Computed values

Ge–H bond scission by OH⁻(aq) in the GeH(GeH<sub>3</sub>)<sub>2</sub>-H cluster model of germanium, 3 extra explicit H2O, [etchant] = 1 M, direct route, no adduct
functional: DLPNO-CCSD(T)/CBS//B3LYP-D4 plus ωB97M-V/SMD solvation
remark: this method missed its lab check; no saddle was found, so a constrained structure stands in for it
relative Gibbs free energy of TS1 (Ge-O bond making, Ge-H bond breaking, 25 °C, separated reactants = 0): 135.6 kJ mol⁻¹

a-HfO<sub>2</sub> with 6.7 F/nm², reaction HfCl4* → Hf vacancy + HfCl4(g) at a top Hf atom (originally bonded to 5 F and 1 O), periodic surface cell, 1.19 nm² in area
functional: rev-vdW-DF2//r²SCAN+rVV10
remark: not checked against measurements; a state may be metastable; one patch of a glass that a learned potential made; the surface is metastable, as it has a lower form
etch product desorption energy: 3.26 eV

Mn-segregated Mo(001)/TiN(001) coincidence interface, solute in place of Mo, 1.8 Å away from the interface plane, areal density one solute per 0.79 nm², 8:9 cell matching, rotation angle 45°, TiN in-plane strains of -0.7% and -0.7%
functional: DFT (r2SCAN)
remark: not checked against measurements; an idealized interface, with no sites tried inside the TiN
energy of the segregated solute minus that of the solute on a substitutional site in bulk Mo: -1.18 eV

hydroxylated monoclinic ZrO2(-111), with 4.5 bridging OH per nm², reaction C4H9S* + H2O → BuSH + OH* at a full inhibitor layer of butanethiol (bound by BuSH + OH* → C4H9S* + H2O; 3.0 per nm²), 1.33 nm² cell, gas at 10 Pa
functional: transition-state theory on ωB97M-V//r²SCAN+rVV10
remark: r2SCAN+rVV10 missed its lab check on layers' densities and losses
E<sub>a</sub>(from adsorbed state, 250 °C) in the Arrhenius rate law: 0.61 eV
log k (base 10, k in s⁻¹) for the surface reaction from the adsorbed state at 250 °C: 6.4
decadic logarithm of the reverse reaction rate constant, k in s⁻¹, at 250 °C: 9.9
k<sub>B</sub> T² d ln k<sub>des</sub>/dT for the gaseous product at 250 °C: 0.98 eV
lg(k<sub>des</sub>/s⁻¹) for gaseous product desorption, T = 250 °C: 8.2
log10 of the fraction of impinging molecules that react at 250 °C: -3.6

Si(100)-(2×1), with one H on each dimer atom versus amorphous SiO2 with 4.1 OH per nm², initial uptake of SiH3Cl with no inhibitor, precursor at 10 Pa
functional: transition-state theory on HSE06-D3(BJ)//r²SCAN+rVV10 (no better than guessing on published processes)
remark: r2SCAN+rVV10 missed its lab check on sticking probabilities; first steps on ideal surfaces, not a film's selectivity; one patch of a glass that a learned potential made; the slab has a lower form; this approach missed its lab check on selectivity
log10 uptake rate ratio (H-terminated Si/SiO<sub>2</sub>) at 400 °C: -5.7
log10 uptake rate ratio (H-terminated Si/SiO<sub>2</sub>) at 500 °C: -4.7
log10 uptake rate ratio (H-terminated Si/SiO<sub>2</sub>) at 600 °C: -4.0

gaseous Rh(CH2CHCH2)(SiH3)2(CO)
functional: ωB97X-D3(BJ)
dipole moment: 2.95 D

amorphous TiO2 with 4.1 OH per nm², reaction [C2H3O2]* + TiCl4 → Cl* + [C2H3O2]TiCl3* at a full inhibitor layer of acetic acid (bound by AcOH + OH* → C2H3O2* + H2O; 4.1 per nm²), less one molecule per cell,, 1.46 nm² cell, gas at 10 Pa
functional: transition-state theory on ωB97M-V//r²SCAN+rVV10
remark: not checked against measurements; one patch of a glass that a learned potential made; with estimated vibrations
log k (base 10, k in s⁻¹) for the surface reaction from the adsorbed state at 250 °C: 1.2

gaseous Al(SiMe3)Cl2
functional: PBE0-D3(BJ)
interatomic distance between the central aluminum atom and the silicon atom of the ligand: 2.447 Å
interatomic distance between the central aluminum atom and the chlorine atom of the ligand: 2.103 Å
intrinsic atomic orbital partial charge on the central aluminum: 0.75 e
QTAIM charge on the central Al: 2.12 e

aqueous oxidation of the Si-C bond of Si(OH)3-CH2SiH3 (a cluster model of SiC or SiCO) by H2SO5, 3 additional explicit water molecules, 1 M preassociated etchant, stepwise oxidation
functional: r²SCAN-D4/SMD//B3LYP-D4
remark: this method missed its lab check
relative Gibbs energy of the pre-reactive complex (25 °C, separated reactants as zero): 6.8 kJ mol⁻¹
ΔG‡(TS1) relative to separated reactants (Si–O formation + 2 H transfers, 25 °C): 59.7 kJ mol⁻¹
ΔG(separated reactants → intermediate adduct) at 25 °C: 50.5 kJ mol⁻¹
Gibbs energy of the second transition state relative to the separated reactants (C-O forms, Si-C breaks, O-O breaks and H transfer, 25 °C): 90.1 kJ/mol
Gibbs free energy of the product complex relative to the separated reactants at 25 °C: -302.4 kJ mol⁻¹

NH<sub>2</sub>/NH-terminated amorphous Si<sub>3</sub>N<sub>4</sub> (4.3 NH<sub>2</sub>/nm², 4.3 NH/nm²), reaction [C5H7O2]* + TiCl4 → Cl* + [C5H7O2]TiCl3 at a full inhibitor layer of acetylacetone (enol) (bound by Hacac + NH2* → C5H7O2* + NH3; 3.4 per nm²), less one molecule per cell,, 1.16 nm² supercell, gas pressure 10 Pa
functional: transition-state theory on ωB97M-V//r²SCAN+rVV10
remark: not checked against measurements; its edge-sharing tetrahedra may be unusually reactive; one patch of a glass that a learned potential made; the slab has a lower form; with estimated vibrations
log k (base 10, k in s⁻¹) for the surface reaction from the adsorbed state at 250 °C: -12.5

hydroxylated α-cristobalite SiO<sub>2</sub>(101) with 4.9 single silanols per nm², reaction O-HfBr3* + H2O → O-HfBr2(OH)* + HBr (co-reactant's ligand exchange; following O-H* + HfBr4 → O-HfBr3* + HBr; the grafted Hf is bonded to one O and one OH of the surface), slab model with a 1.63 nm² lateral cell
functional: transition-state theory on RPBE//r²SCAN+rVV10
remark: r2SCAN+rVV10 missed its lab check on barriers; the products lie above the transition state
log10 of the rate coefficient in s⁻¹ for crossing the barrier out of the adsorbed state at 400 °C: 8.8

TiN (space group Fm-3m), Li migration by the interstitial mechanism
functional: DFT (r2SCAN)
Bader atomic charge of lithium in the transition-state configuration: 0.79 e
Li magnetic moment at the saddle point: 0.0 μB
V<sub>rel</sub> (saddle point): 10.5 Å^3
nearest lithium-nitrogen distance at the transition state: 1.67 Å
nearest lithium-titanium distance at the transition state: 1.94 Å

Lu-substituted wurtzite AlN (16.7% cation-site substitution), (0001) epitaxial film, +3% biaxial strain, alloy modeled by one Al<sub>40</sub>Lu<sub>8</sub>N<sub>48</sub> SQS
functional: HSE06 on r²SCAN+rVV10 geometries
remark: this method missed its lab check
calculated bandgap energy (counting any defect levels): 4.4 eV

non-crystalline In–Ga–Zn oxide with [In]:[Ga]:[Zn] = 1:1:2, O atom (bonded to 1 In, 1 Ga and 2 Zn; 3.13 Å from the defect) at interstitial H (charge +1; as a hydroxyl; nearest metals Zn at 2.3 Å, Ga at 2.4 Å, Ga at 2.7 Å, Zn at 2.9 Å and Zn at 3.1 Å)
functional: DFT (r2SCAN)
remark: such values missed their lab check; a learned potential made the glass; includes a lasting rearrangement of the glass
oxygen-17 quadrupolar coupling C_Q: -2.21 MHz
electric field gradient asymmetry parameter: 0.33

Y<sub>3</sub>Ni<sub>7</sub>B<sub>2</sub> (space group P6<sub>3</sub>/mmc), structure optimized with r2SCAN
functional: r²SCAN + SOC
v<sub>F</sub> (Fermi-surface average): 2.78 ×10⁵ m/s

InGaZnO<sub>4</sub> with an amorphous structure, Ga atom (bonded to 6 O at 1.90 to 2.15 Å), melt-quench model no. 4, without defects
functional: r²SCAN with semicore states
remark: such values missed their lab check; a learned potential made the glass
C_Q(⁷¹Ga): -7.0 MHz

gaseous SiH2Ph, name: dihydrido(phenyl)silicon
functional: r²SCAN-D4//ωB97X-D3(BJ)
remark: not checked against measurements
VIE: 7.55 eV
adiabatic ionization energy: 6.90 eV
vertical electron affinity: 0.99 eV
adiabatic electron affinity (AEA): 1.38 eV
VDE (anion): 1.83 eV

amorphous Al<sub>2</sub>O<sub>3</sub> with 7.2 OH/nm², reaction C4H12NSi* + H2 → C4H13NSi + H* at a full inhibitor layer of bis(dimethylamino)dimethylsilane (bound by SiMe2(NMe2)2 + H* → SiC4H12N* + C2H7N; 1.8 per nm²), 1.11 nm² supercell, gas pressure 10 Pa
functional: transition-state theory on r²SCAN+rVV10
remark: this method missed its lab check on layers' densities and losses; one patch of a glass that a learned potential made; the slab has a lower form; with estimated vibrations
lg(r<sub>net</sub> / s⁻¹) per site, competing pathways excluded, T = 150 °C: -25.7
lg(r<sub>net</sub> / s⁻¹) per site, competing pathways excluded, T = 250 °C: -20.1
lg(r<sub>net</sub> / s⁻¹) per site, competing pathways excluded, T = 350 °C: -16.2
lg(r<sub>net</sub> / s⁻¹) per site, competing pathways excluded, T = 450 °C: -13.4

cleavage of hydrogen from surface-bound CH<sub>3</sub>CH<sub>2</sub>CH<sub>2</sub>, with CH<sub>3</sub>CHCH<sub>2</sub> and H both staying adsorbed, on tetragonal WSi<sub>2</sub>(112) terminated by silicon
functional: harmonic transition-state theory on RPBE//rev-vdW-DF2
remark: the barrier may be too low, as DFT didn't follow the whole path
lg(k<sub>fwd</sub>/s⁻¹) at 200 °C: -5.2
lg(k<sub>fwd</sub>/s⁻¹) at 300 °C: -1.9
lg(k<sub>fwd</sub>/s⁻¹) at 400 °C: 0.4
common logarithm of the rate constant of the back reaction in s⁻¹ per site, at 300 °C and unit coverages: 0.9

gas-phase dissociative ionization e⁻ + Ir(hfac)(CO)2 → Ir(hfac)(CO) + CO⁺ + 2 e⁻, hfac: hexafluoroacetylacetonato
functional: ωB97M-V//ωB97X-D3(BJ)
remark: not checked against measurements
0 K thermochemical threshold energy: 17.05 eV

gaseous InBr3(CO)⁺, doublet, cation of: tribromo(carbonyl)indium
functional: ωB97X-D3(BJ)
maximum Hirshfeld N<sub>α</sub> − N<sub>β</sub> on one Br atom: 0.50
spin population (Hirshfeld) of coordinated CO: 0.00

isolated B⁰–Os⁰ atom pair, lowest-energy state found, zero impact parameter, as a function of c.m. collision energy
functional: scalar-relativistic ωB97M-V
remark: not checked against measurements
minimum internuclear distance at a collision energy of 1000 eV: 0.4186 Å
minimum internuclear distance at a collision energy of 3000 eV: 0.2738 Å

isolated He⁰–Ag⁰ atom pair, ΔE = E<sub>pair</sub> − ΣE_atom, lowest electronic state identified
functional: scalar-relativistic PBE0
remark: not checked against measurements
interaction energy at a separation of 1.3 Å: 4.786 eV
interaction energy at a separation of 1.4 Å: 3.211 eV
interaction energy at a separation of 1.5 Å: 2.209 eV
interaction energy at a separation of 1.6 Å: 1.562 eV
interaction energy at a separation of 1.8 Å: 0.838 eV
interaction energy at a separation of 2 Å: 0.482 eV

wurtzite AlN (space group P63mc), Zr on Al's site next to a vacancy of Al, in its lowest form at each charge
functional: DD-r²SCAN
remark: not checked against measurements
trap level E<sub>t</sub> − E<sub>v</sub> (0/1-): 2.57 eV
shift per unit pressure of the (0/-1) defect level measured from the valence band edge, E<sub>T</sub> − E<sub>V</sub>: 0 meV/GPa
∂(E<sub>CBM</sub> − ε(0/-1))/∂P: 44 meV/GPa